{"compound": "LaO₈V₂Y", "space_group": "I4̄", "system": "(100)-plane biaxial strain: -3%", "method": "DFT-PBEsol", "lowest optical phonon at the zone centre (negative if imaginary) [cm⁻¹]": 109.3, "mean electronic relative permittivity": 5.160, "long-wavelength refractive index (mean over directions)": 2.272}
{"compound": "Sr2Cu", "space_group": "Pnnm", "method": "DFT-PBEsol", "elastic Debye temperature [K]": 164.6}
{"compound": "NaAuF4", "space_group": "I4/mcm", "method": "DFT (LDA)", "remark": "doubtful: it includes the strain energy of another functional's geometry", "energy of formation [eV/atom]": -1.88}
{"compound": "F₃O₄SbSn₃", "space_group": "R3", "method": "EV93", "computed smallest direct gap [eV]": 3.161}
{"compound": "MoP₄TaZr₂", "space_group": "Pmm2", "method": "PET-OMat-S (machine-learned potential)", "bulk modulus [GPa]": 153}
{"compound": "In2Si2O7", "space_group": "C2/m", "system": "+2% uniaxial strain along [001]", "method": "DFT-HSE06", "computed band gap [eV]": 4.73}
{"compound": "Ta4ZrTi3Si4", "space_group": "C2/m", "method": "DFT-PBEsol", "remark": "doubtful: it relaxed to a cell whose proportions differ from the given one's by over 8%", "density of states within about 0.4 eV of the Fermi level [states/eV per atom]": 0.609, "shear modulus (Hill average) [GPa]": 79.46, "Young's modulus (Hill average) [GPa]": 207.7, "highest zone-centre vibration of the computed cell [cm⁻¹]": 428.8, "energy of mixing from TaTiSi and TaZrSi in the I4/mmm structure [meV/atom]": 8.020, "Poisson's ratio (Hill average)": 0.307}
{"compound": "CsH₂RbS₂", "space_group": "Pm", "system": "under biaxial strain of +1.5% in the (100) plane, other dimensions fixed", "method": "WC", "computed band gap [eV]": 2.97}
{"compound": "CuLu₃O₆", "space_group": "P1̄", "method": "DFT-HSE06", "lattice constant a [Å]": 3.473, "lattice constant b [Å]": 5.320, "lattice constant c [Å]": 6.804, "density [g/cm³]": 9.252, "mean distance to the nearest neighbour [Å]": 2.006}
{"compound": "HgZn3Te4", "space_group": "Amm2", "method": "Stillinger-Weber (force field)", "lowest optical phonon at the zone centre (negative if imaginary) [cm⁻¹]": 47.15}
{"compound": "cubic antiperovskite potassium auride oxide", "method": "DFT-PBEsol", "Poisson's ratio (Hill average)": 0.251, "longitudinal speed of sound in a polycrystal [km/s]": 3.129, "transverse speed of sound in a polycrystal [km/s]": 1.804, "elastic Debye temperature [K]": 195.9}
{"compound": "BiMnRu₂", "space_group": "Fm3̄m", "method": "OFR2", "density of states within about 0.2 eV of the Fermi level [states/eV per atom]": 0.730, "mean Fermi velocity [10⁵ m/s]": 2.821, "spin polarisation near the Fermi level [%]": 90.99, "largest spin moment on one atom [μB]": 3.612}
{"compound": "AgBiF₆Hg", "space_group": "P3", "method": "SevenNet-l3i5 (machine-learned potential)", "energy of formation [eV/atom]": -1.82}
{"compound": "GePtS₃Se", "space_group": "C2/m", "method": "BLYP", "remark": "doubtful: it includes the strain energy of another functional's geometry", "energy of formation [eV/atom]": -0.21}
{"compound": "AuLi", "space_group": "I41/amd", "method": "DFT-PBEsol", "density of states within about 0.2 eV of the Fermi level [states/eV per atom]": 0.272, "mean Fermi velocity [10⁵ m/s]": 8.953}
{"compound": "zinc oxide", "space_group": "P6₃mc", "method": "DFT-r2SCAN", "lowest optical phonon at the zone centre (negative if imaginary) [cm⁻¹]": 48.44}